Computed values

1. amorphous SiO2 with a surface OH concentration of 4.1 per nm², reaction O-H* + SiH2I2 → O-SiH2I* + HI (first ligand exchange), A = 1.45 nm² per surface cell: RPBE//r2SCAN+rVV10 (remark: r2SCAN+rVV10 missed its lab check on barriers; one patch of a glass that a learned potential made) activation barrier from the adsorbed state 0.78 eV, ETS relative to separated reactants 0.98 eV, reverse reaction barrier relative to the adsorbed product state 0.78 eV, overall energy barrier including desorption (largest rise from any state to a later one) 0.98 eV
2. Si(100) (2×1) surface with two H per dimer, one on each dimer atom, reaction Si-H* + HfCl4 → Si-HfCl3* + HCl (ligand exchange on a hydrogen-ended surface), A = 1.18 nm² per surface cell: ωB97M-V//r2SCAN+rVV10 (remark: not checked against measurements) activation barrier from the adsorbed state 1.86 eV, ETS relative to separated reactants 1.27 eV, reverse reaction barrier relative to the adsorbed product state 0.28 eV, overall energy barrier including desorption (largest rise from any state to a later one) 1.96 eV